Computed values

bare β-Si3N4(0001), Co atom (bonded to 4 C and Co) of intact adsorbed dicobalt hexacarbonyl tert-butylacetylene, coverage 0.67 per nm² by HSE06 ΔSCF on r2SCAN+rVV10 geometries (remark: not checked against measurements; the surface is metastable, as it has a lower form; partly dissociated, with a bond stretched by over 18%; at best metastable, as a reacted form is lower; a bond of the surface opens; less sure for a transition metal in a compound) -> core-level Co 2p3/2 binding-energy shift (relative to Co bonded to 5 C and Co in gaseous CCTBA) -0.26 eV
Co(0001) (clean surface), surface Co atom (bonded to 9 Co, and to S of the adsorbate; 0.1 Å above the adsorbate-free surface's top heavy atom; one of 3 alike) beside reacted SF4 (split into F2S (on Co) and 2 × F (on Co)), adsorbed at an areal density of 1.19/nm² by PBEsol ΔSCF on r2SCAN+rVV10 geometries (remark: its lab check passed, but had no case like this; other products may be lower; about the mean of a spin-split line) -> E_B(Co 2p3/2) − E_B(substrate Co 2p3/2) 0.04 eV
clean CoSi₂(111) with the surface stacking sequence Si/Co/Si, surface Co atom (bonded to 7 Si, and to Cl of the adsorbate; 0.4 Å below the adsorbate-free surface's top heavy atom) beside intact adsorbed MoOCl4, adsorbed at an areal density of 0.91/nm² by r2SCAN ΔSCF on r2SCAN+rVV10 geometries (remark: its lab check passed, but had no case like this; partly dissociated, with a bond stretched by over 18%; at best metastable, as a reacted form is lower) -> E_B(Co 2p3/2) − E_B(substrate Co 2p3/2) -0.27 eV, initial-state part of BE(Co 2p3/2) − BE(substrate Co 2p3/2) -0.08 eV, core-hole screening contribution to the Co 2p3/2 BE shift relative to the substrate signal -0.19 eV